Ba3CaS4 [I4/mmm]; HSE06; volume per atom: 30.7 Å3/atom
BaZnGa2In [I-4m2], at the lattice parameters of BaZnGa2Al; PBEsol; D(E) averaged from about 0.2 eV below to about 0.2 eV above E_F: 0.279 states/eV per atom
C14H18Br2At2N2 [P-1], under 4.5 GPa; PBEsol (remark: doubtful); harmonic mean of the directional hole effective masses: 1.187 m_e
NaGaTe2 [I4/mcm]; PBEsol; isotropic shear modulus μ (Hill approximation): 10.39 GPa; modulus of elasticity (Hill average): 27.47 GPa; elastic tensor component C11: 32.04 GPa; elastic tensor component C12: 27.10 GPa; elastic tensor component C13: 10.57 GPa; elastic tensor component C33: 74.34 GPa
BaSrBi4O12 [C2/m], (001) in-plane biaxial strain of -0.8%; r²SCAN; largest Bi–ligand distance in the first coordination shell: 2.132 Å; strain along the (001) plane normal: 0.878 %
Yb2AgAuIn4 [Amm2], -1.5% uniaxial strain along [010]; HSE06; calculated energy band gap: 0.00 eV
ZnCdVN3 [Cm]; PBEsol; electron band mass: 0.87 m_e
FePt3Ni12 [P4/mmm], under 2 GPa; r²SCAN; volume per atom: 11.5 Å3/atom
PtTl2F6 [P-3m1]; r2SCANh; Im(ñ) at 589 nm: 0.000
LaYRu2CSi2 [Cm]; PET-OMat-S (machine-learned potential) (remark: without LO-TO splitting); highest optical phonon frequency at Γ: 826 cm-1
InGa6As7 [R3m], on the lattice of InGa6P7; r²SCAN; harmonic mean of the directional hole effective masses: 0.247 m_e
PbPr2Sc2O7 [I4/mmm], under 2 GPa; PBEsol; dilatation ΔV/V: -1.315 %
YTiCl6 [Fm-3m]; r²SCAN; magnetic moment per atom: 0.12 μ_B/atom
MnMoO4 [P4/nbm], at the lattice parameters of CaMoO4; PBEsol+DMFT; max. long-lived d moment (PM state): 4.895 Bohr magnetons; largest instantaneous d-electron local moment: 4.906 Bohr magnetons
Be3HgZn3S7 [R3m]; r²SCAN; formation energy: -0.89 eV atom⁻¹
In2Sb2Al3As7 [R3m], on the lattice of In2Ga2Al3As7; HSE06; calculated energy band gap: 0.00 eV